r2SCAN on HSE06 geometries gives the F_O-Zn_In associate in bixbyite In₂O₃ (charge +1, spin 1/2, on the In site with 6 O at a mean 2.19 Å, about C1 symmetry, nucleus: In with 6 O at 2.12 to 2.38 Å, 2.38 Å from the atom with the most spin) (remark: the isotropic part lacks core polarization) an isotropic ¹¹⁵In hyperfine coupling a of -129 MHz and an axial ¹¹⁵In hyperfine coupling b (A∥ = a + 2b) of 1.40 MHz.